Al₃InBP₅ (R3m, #160) by PET-OMat-S (machine-learned potential) → formation energy -0.3 eV/atom
SnAuCa₂ (P4/mmm, #123) by OFR2 → density of states within about 0.2 eV of the Fermi level 0.425 states/eV per atom
orthorhombic BaSi2 (Pnma), -3% uniaxial strain along [010], other dimensions held by r²SCAN (remark: doubtful) → mean electronic relative permittivity 10.69, long-wavelength refractive index (mean over directions) 3.270
PtRu (P4/mmm, #123) by PBEsol+SOC → density of states within about 0.2 eV of the Fermi level 1.360 states/eV per atom, mean Fermi velocity 4.656 10⁵ m/s
In₃MgBa₂ (Cm, #8), under 1 GPa by r²SCAN → longest distance from Ba to its first shell of neighbours 4.397 Å, change in volume -2.954 %
MoFr₂OBr₅ (I4mm, #107) by HISS → lowest optical phonon at the zone centre (negative if imaginary) 15.79 cm⁻¹
4H-zinc sulfide, -1% uniaxial deformation along [112̄0] by r²SCAN → mean transverse strain 0.288 %
Sc₂SbSe (P6̄m2, #187) by HSE06 → calculated band gap 0.0 eV